Pd$_{4}$AuZn$_{5}$ in P4/mmm, no. 123 was studied in GGA-PBEsol (remark: without LO-TO splitting), where its ω$_{max}$(Γ) equals 214 cm-1.

Within GGA-PBEsol, a C-for-N substitution ($\mathrm{C_{N}}$) in Zr$_{4}$PN$_{2}$ in Cmcm, no. 63 (site fraction 1/8) is found to have a substitution energy of 1.74 eV.

A Ge-for-Sb substitution ($\mathrm{Ge_{Sb}}$) (next to 6 Zr) in HfZrBiSb in P-3m1, no. 164 (site fraction 1/8) was studied in HSE, where its substitution energy equals -0.73 eV.

Within GGA-PBEsol, an Ag$_{3}$Sn(0001) slab in P6$_{3}$/mmc, no. 194 (thickness t = 4.7 Å) is found to have a calculated band-gap energy of 0.00 eV. As measured, bulk Ag3Sn (Pmmn) has a band gap of 0 eV (a metal, no gap).

a LaRhNP(100) slab in P4/nmm, no. 129 (thickness t = 7.8 Å) was studied in mBEEF, where its N(E) within ~0.2 eV of E$_{F}$ equals 0.547 states/eV per atom.

Within HSE, a neutral Ti-on-Nb antisite (4-fold site) in ZnTiNb2O8 in P2 (24-atom cell) (remark: doubtful: the cell's symmetry or starting geometry may have kept it from a lower structure) is found to have a calculated maximum bandgap in the neighbourhood of the Fermi energy of 3.310 eV, a calculated gap between the highest occupied and lowest unoccupied levels of 0.000 eV and a maximum site-projected spin moment of 0.269 μ_B.

Within GGA-PBEsol, a ScMoC$_{2}$(11-20) slab in P6$_{3}$/mmc, no. 194 (thickness t = 6.2 Å) is found to have a work function Φ of 3.72 eV.

A neutral Cd monovacancy ($\mathrm{V_{Cd}}$) (site 2 of 2) in Cd$_{2}$Zn$_{4}$S$_{3}$Se$_{3}$ in Pm, no. 6 (24-atom host supercell, chemical potentials taken from the elemental phases) was studied in SevenNet-l3i5 (machine-learned potential), where its E$_{f}$ equals 2.98 eV.

Within vdW-DF-C09, the (100) surface of Co2PdSi2 in P4/mbm (13.2 Å film) is found to have a N(E) within ~0.2 eV of E$_{F}$ of 0.657 states/eV per atom.

Within PET-MAD-S 1.6+D3(BJ) (machine-learned potential), a two-dimensional crystal of RhPoBr in C2/m, no. 12 (1 ML) is found to have a cleavage energy E$_{cl}$ of 0.41 J/m2.

Within MACE-MPA-0 (machine-learned potential), LaAsTe in Pnma, no. 62 is found to have a formation energy per atom of -1.33 eV per atom.

Within r2SCAN+D3(BJ)-ATM, a Zr-for-Hf substitution ($\mathrm{Zr_{Hf}}$) (site 1 of 3) in Hf$_{6}$TiN$_{7}$ in I4/mmm, no. 139 (dopant: Zr, 8.33%) is found to have a N(E) within ~0.4 eV of E$_{F}$ of 0.325 states/eV per atom.

Within LDA, a neutral In monovacancy ($\mathrm{V_{In}}$) (site 2 of 2) in Mg$_{5}$In$_{4}$Ga in P4/mmm, no. 123 (40-atom simulation cell) (remark: doubtful) is found to have a N(E) within ~0.4 eV of E$_{F}$ of 0.386 states/eV per atom.

Within PET-OMat-S (machine-learned potential), Ir substituting for W in HfWSi in Pnma (1 in 8) is found to have a substitution energy of -0.48 eV.

In substituting for Sn in La6SnBi in P4/mmm (1 in 4) was studied in r²SCAN, where its substitution energy equals 0.72 eV.

Sc$_{8}$P$_{4}$SeS$_{3}$ in Fmm2, no. 42 was studied in r2SCAN+rVV10, where its N(E) within ~0.4 eV of E$_{F}$ equals 0.361 states/eV per atom.

a CoPdNi$_{2}$(100) slab in I-4m2, no. 119 (thickness t = 8.9 Å) was studied in r²SCAN, where its net spin moment equals 0.95 μ_B/atom.

LaHf$_{2}$Pd$_{9}$ in P4/mmm, no. 123 was studied in r2SCAN+SOC, where its N(E) within ~0.4 eV of E$_{F}$ equals 0.128 states/eV per atom.

Neutral antisite Mn on the P sublattice ($\mathrm{Mn_{P}}$) in CaMnRhP$_{2}$ in I-4m2, no. 119 (25-atom host supercell, chemical potentials taken from the elemental phases) was studied in r²SCAN, where its E$_{f}$ equals 0.91 eV.

A Bi-for-S substitution ($\mathrm{Bi_{S}}$) (site 2 of 2) in 4H-SnS$_{2}$ (site fraction 1/16) was studied in MS1 (remark: doubtful: it includes the strain energy of another functional's geometry), where its substitution energy equals 2.03 eV.

Within HSE, VPt$_{4}$ in C2/m, no. 12 is found to have a N(E) within ~0.4 eV of E$_{F}$ of 0.814 states/eV per atom.

A neutral Al vacancy (site 3 of 4) in IrCu2Al9 in P4/mmm (48-atom cell, from the pure elements) was studied in GGA-PBEsol, where its E$_{f}$ equals 0.67 eV.

Within r²SCAN, a Be-for-Sn substitution ($\mathrm{Be_{Sn}}$) in RuSn$_{2}$ in I4/mcm, no. 140 (site fraction 1/16) is found to have a cell parameter a of 6.341 Å, a c-axis lattice parameter of 5.770 Å, a mean dopant–neighbour distance over the 15 closest atoms of 3.235 Å and a ΔV/V (per-atom volumes) of -1.271 %.

Within OFR2, a Pb-for-Al substitution ($\mathrm{Pb_{Al}}$) in ScAgCuAl in F-43m, no. 216 (site fraction 1/8) is found to have a N(E) within ~0.4 eV of E$_{F}$ of 0.364 states/eV per atom.

Within HSE, neutral antisite W on the Se sublattice ($\mathrm{W_{Se}}$) (site 4 of 7) in W$_{3}$MoSSe$_{7}$ in Pm, no. 6 (24-atom simulation cell) is found to have a calculated maximum bandgap in the neighbourhood of the Fermi energy of 0.243 eV, a calculated gap between the highest occupied and lowest unoccupied levels of 0.000 eV, a total magnetic moment per cell of 2 μ_B and a maximum site-projected spin moment of 1.322 μ_B.

Within HSE, HfZrIr4 in F-43m is found to have a V/N of 16.5 Å^3/atom.

ScMoO$_{4}$F in C2/m, no. 12 was studied in HSE, where its V/N equals 17.2 Å^3/atom.

Neutral antisite Pd on the In sublattice ($\mathrm{Pd_{In}}$) (8-fold site) in MgPd$_{4}$In$_{3}$ in I4/mmm, no. 139 (32-atom host supercell, chemical potentials taken from the elemental phases) was studied in optB86b-vdW (remark: doubtful: it includes the strain energy of another functional's geometry), where its E$_{f}$ equals 0.63 eV.

A Na-for-Ba substitution ($\mathrm{Na_{Ba}}$) (site 2 of 2) in BaTiO$_{3}$ in C222$_{1}$, no. 20 (site fraction 1/6) was studied in r2SCAN+D3(BJ)-ATM, where its substitution energy equals 5.10 eV.

A neutral Ag monovacancy ($\mathrm{V_{Ag}}$) in Ag$_{2}$HgBr$_{4}$ in I-42m, no. 121 (35-atom host supercell, chemical potentials taken from the elemental phases) was studied in GGA-PBEsol, where its E$_{f}$ equals 0.84 eV.

Ba substituting for Zr in 1T-ZrTe2 in P-3m1 (1 in 9) was studied in HSE, where its N(E) within ~0.4 eV of E$_{F}$ equals 0.251 states/eV per atom.

Within rVV10, a two-dimensional crystal of Tl$_{2}$O$_{2}$ClBr in Pmm2, no. 25 (2L) (remark: doubtful) is found to have an ionisation energy of 7.66 eV.